First-principles data

r²SCAN predicts that the rhombohedral Ce2NiRh3 (10-11) surface (#166) has a work function φ of 2.97 eV. r²SCAN predicts that the monoclinic WNi (110) surface (#11) (no spin) has a work function φ of 4.62 eV. r²SCAN gives the orthorhombic HfPtZn (210) surface (#62) a work function φ of 4.20 eV. r²SCAN predicts that the (10-12) surface of AlB2-type HfB2 (P6/mmm) has a work function φ of 4.05 eV. Experimentally, HfB2 (P6/mmm) has a work function of 3.85 eV. r²SCAN gives the tetragonal NbIr2 (112) surface (#141) a work function φ of 4.41 eV. r²SCAN gives the cubic V6CoSi (221) surface (#200) (no spin) a work function φ of 3.91 eV. r²SCAN gives the orthorhombic La3Ni4Si4 (015) surface (#71) (no spin) a work function φ of 3.66 eV. GGA-PBEsol predicts that the (211) surface plane of atokite (Pd3Sn) has a work function φ of 4.64 eV. r²SCAN gives the tetragonal HfRhCu2 (114) surface (#139) a work function φ of 4.30 eV. r²SCAN predicts that the hexagonal Zr5Pb3Si (21-30) surface (#193) has a work function φ of 4.06 eV. r²SCAN predicts that the (10-10) surface of Pd3Te8 (R-3) has a work function φ of 4.77 eV. r²SCAN gives the C40 tantalum disilicide (10-13) surface a work function φ of 4.73 eV. In the lab, TaSi2 (P6222) shows a work function of 4.71 eV (298 K). r²SCAN predicts that the (02-21) surface of Fe8Al (R-3) has a work function φ of 3.99 eV. r²SCAN predicts that the rhombohedral Ta2NbC2 (01-15) surface (#166) has a work function φ of 4.05 eV. r²SCAN gives the tetragonal Ba3YMg4 (110) surface (#123) a work function φ of 2.76 eV. r²SCAN predicts that the orthorhombic Ta3SiC (130) surface (#63) has a work function φ of 4.29 eV. r²SCAN predicts that the tetragonal V5Ge3 (111) surface (#140) has a work function φ of 4.31 eV. r2SCAN+rVV10 gives the monoclinic HfPd5 (13-1) surface (#12) a work function φ of 4.73 eV. r²SCAN predicts that the orthorhombic Fe2Ir (010) surface (#63) has a work function φ of 5.01 eV. r²SCAN predicts that the (30-1) surface of GaZr6N3 (P21/m) has a work function φ of 3.92 eV. r²SCAN predicts that the tetragonal Mg36CoIr17 (110) surface (#123) has a work function φ of 4.17 eV. r²SCAN predicts that the (11-20) surface of IrO3 (R-3c) has a work function φ of 6.79 eV. r2SCAN+rVV10 predicts that the tetragonal HfZr2Ge2 (210) surface (#127) has a work function φ of 3.83 eV. r²SCAN predicts that the rhombohedral Ta3Mo2 (11-20) surface (#166) has a work function φ of 4.70 eV.